compound & space group & case & method & result & experiment \\
\hline
Ta2Ru3IrAl2 & P4mm & - & hybrid DFT (HSE06) & electronic DOS in a window of about ±0.2 eV centered on the Fermi energy 0.337 states/eV per atom & - \\
AlBP2 & R3m & under an applied pressure of 4 GPa & DFT (r2SCAN) & lowest zone-center optical phonon frequency (negative if imaginary) 140.7 cm⁻¹; lattice thermal conductivity at 300 K, averaged over x, y and z 77.67 W m-1 K-1; κL (⊥ c, 300 K) 77.76 W m-1 K-1; c-axis phonon thermal conductivity κph at T = 300 K 77.49 W m-1 K-1; mean κ_lat of the monoisotopic crystal at T = 300 K 78.98 W m-1 K-1 & - \\
tetragonal PbTiO3 & - & - & hybrid DFT (HSE06) & theoretical band gap Eg 3.21 eV & - \\
Pd3Cu2Ag & P-3m1 & - & hybrid DFT (HSE06) & incompressibility 138 GPa & - \\
Ca2SnO4 & Pbam & under an applied pressure of 6 GPa & DFT (LDA) & theoretical band gap Eg 2.97 eV & Ca2SnO4 (Pbam) at ambient pressure: band gap = 5.05 eV \\
MgCdZnO3 & P3m1 & - & LDA (VWN) & electron band mass 0.16 m_0 & - \\
MgCdInBi & Pmmm & -1.6% uniaxial strain along [001] & DFT (r2SCAN) & atomic volume 25.3 Å³ per atom & - \\
HfSSe & P3m1 & -1.5% biaxial strain in the (0001) plane & PET-MAD-S 1.6+D3(BJ) (machine-learned potential) & atomic volume 23.3 Å³ per atom & - \\